Computed values

## SrIrCoB2 (strontium iridium cobalt boride) (I-4m2)
DFT-r2SCAN results
cell parameter a: 3.764 Å
unit-cell parameter c: 10.65 Å
crystallographic density Dx: 7.931 g/cm3
average nearest-neighbor distance ⟨dNN⟩: 2.285 Å
minimum distance between any two atoms: 2.044 Å

## Al8PNAs2Bi2Sb2 (Pm)
optPBE-vdW results
remark: doubtful: it includes the strain energy of another functional's geometry
E_f: -0.23 eV/atom

## inverse Heusler Mn2CoGa (F-43m), Ru-for-Co substitution (RuCo), 1 in every 8 substituted
DFT-PBEsol results
remark: doubtful
N(E) within ~0.4 eV of EF: 0.544 states/eV per atom
electron spin polarization in an energy window around EF: 59.45 %
net spin magnetic moment per cell: 15.23 μ_B
maximum local spin moment: 2.651 μ_B

## GaTeSiAs (P3m1), sheet, 3-layer slab
HSE06+D3 results
energy of cleavage: 0.23 J/m^2

## GaS (gallium sulfide) (R-3m), vanadium-for-Ga substitution, 1 in every 14 substituted
rVV10 results
net spin magnetic moment per cell: 2 μ_B
maximum local spin moment: 1.639 μ_B

## TaPd3 intermetallic (Pmmn), (001) slab, 9.7 Å thin film
DFT-PBEsol results
surface energy per unit area: 2.00 J/m^2

## Mg2CdZn3S6 (magnesium cadmium zinc sulfide) (Cm), neutral Zn monovacancy (VZn) (site 1 of 3), 48-atom simulation cell
DFT-r2SCAN results
avg. 1NN radial relaxation around the defect (+ outward, − inward): 0.083 Å
largest displacement of a host atom: 0.145 Å

## Ba2Mg4GaSn3 (P-4m2), neutral Mg vacancy (site 2 of 3), 30-atom cell, from the pure elements
DFT-HSE06 results
remark: doubtful: it includes the strain energy of another functional's geometry
formation enthalpy: 2.18 eV

## HfZr2SnO8 (hafnium zirconium tin oxide) (P-42m)
DFT-r2SCAN results
crystallographic density Dx: 7.538 g/cm3
average nearest-neighbor distance ⟨dNN⟩: 2.052 Å
cell parameter a: 5.125 Å
unit-cell parameter c: 5.096 Å
average distance from Zr to its 8 nearest neighbors: 2.220 Å
average distance from Hf to its 8 nearest neighbors: 2.208 Å

## HfNi3Ge2 (P63/mmc), neutral Ge-on-Ni antisite (11-fold site), 36-atom cell, from the pure elements
PET-OMat-S (machine-learned potential) results
formation enthalpy: 1.73 eV

## beta-SeO2 (Pmc21), Cr-for-Se substitution (CrSe) (site 2 of 2), 1 in every 8 substituted
r2SCAN+rVV10 results
average of the 3 shortest interatomic distances from the doping site: 1.759 Å
relative change in mean atomic volume: 4.533 %

## Hf5MnSb2 (hafnium manganese antimonide) (I4/mcm), (101) slab, 9.8 Å thin film
DFT-r2SCAN results
N(E) within ~0.2 eV of EF: 0.761 states/eV per atom
electron spin polarization in an energy window around EF: 9.07 %
maximum local spin moment: 2.284 μ_B

## Mg5Zn2In intermetallic (Fmmm), neutral Zn-on-In antisite (ZnIn), 32-atom simulation cell
DFT-r2SCAN results
N(E) within ~0.4 eV of EF: 0.358 states/eV per atom

## La4Cu4AsP3 (Imm2)
DFT-PBEsol results
volume: 19.7 Å³/atom

## HfTa5C6 (hafnium tantalum carbide) (C2/m), neutral C monovacancy (VC) (site 1 of 2), 36-atom simulation cell
DFT-PBEsol results
N(E) within ~0.4 eV of EF: 0.301 states/eV per atom

## PuNiC2 (plutonium nickel carbide) (Amm2), (010) slab, 6.8 Å thin film
PBEsol+SOC results
electron work function: 3.92 eV

## Mn2FeB2 (manganese iron boride) (P4/mbm), (101) slab, 6.4 Å thin film
HISS results
remark: doubtful: it includes the strain energy of another functional's geometry
surface energy per unit area: 2.56 J/m^2

## In2GaTe2Se (I4mm)
MS1 results
N(E) within ~0.4 eV of EF: 0.418 states/eV per atom

## FeCo4Ni4 (I4/mmm), (001) surface, 3.5 Å film
EAM (force field) results
surface energy per unit area: 1.99 J/m^2

## CePd2Zn3 (P6/mmm)
DFT-r2SCAN results
N(E) within ~0.4 eV of EF: 1.068 states/eV per atom
electron spin polarization in an energy window around EF: 48.86 %
maximum local spin moment: 0.888 μ_B

## Cs2UBr6 (cesium uranium bromide) (Fm-3m), neutral Cs monovacancy (VCs), 36-atom simulation cell
DFT-HSE06 results
calculated E_LUMO − E_HOMO: 1.040 eV
net spin magnetic moment per cell: 7 μ_B
maximum local spin moment: 1.856 μ_B

## CdZn6S7 (cadmium zinc sulfide) (C2)
DFT-HSE06 results
calculated maximum bandgap in the neighbourhood of the Fermi energy: 3.125 eV
calculated E_LUMO − E_HOMO: 3.125 eV

## Ru4Ga intermetallic (I4/m)
SOGGA results
calculated E_gap: 0.00 eV

## SrRuFeGe2 (strontium ruthenium iron germanide) (I-4m2)
rMS-RPBEl results
N(E) within ~0.4 eV of EF: 0.530 states/eV per atom
electron spin polarization in an energy window around EF: -33.84 %
maximum local spin moment: 2.088 μ_B